DFT results

BiGeRuO7 [C2221, No. 20] / r2SCAN+rVV10 / average volume per atom 13.2 Å³ per atom